DFT results

Formula; Symmetry; Method; Remark; Computed electronic band gap [eV]; measured
chalcopyrite AgGaSe2; I-42d; HSE06 hybrid DFT; -; 1.4; band gap = 1.8 eV
ordered Mg0.75Zn0.25O; I4/mmm; HSE06 hybrid DFT; -; 4.4; -
Rb2WO4 (dirubidium tungstate); Fddd; HSE06 hybrid DFT; -; 6.0; -
InSiHS; P-3m1; DD-RSH-CAM with spin-orbit coupling; -; 1.7; -
HgIF; I2_12_12_1; HSE06+D3; -; 2.8; -
KNO; P2_1/m; r2SCAN meta-GGA; -; 3.9; -
MnIrGa; I-4m2; r2SCAN meta-GGA; -; 0.0; -
Tl8B2Se6BrCl; R3m; DD-r2SCANH with spin-orbit coupling; -; 2.0; -
Rb2NaH2(BH4); P3m1; HSE06 hybrid DFT; -; 4.1; -
Au2BrCl; Cmm2; HSE06 hybrid DFT; -; 2.5; -
CsHgBi; P6_3/mmc; HSE06 hybrid DFT; -; 0.0; -
NaNbWO6; P1; r2SCAN meta-GGA; -; 2.5; -
Nd2SbTe3; Pccm; r2SCAN+rVV10; 4f levels left out; 0.0; -
Li5SrSi2; R-3m; r2SCAN meta-GGA; -; 0.0; -
PtAuInSn; P3m1; r2SCAN meta-GGA; -; 0.0; -
Ba3Al2N4; Pnna; HSE06 hybrid DFT; -; 2.6; -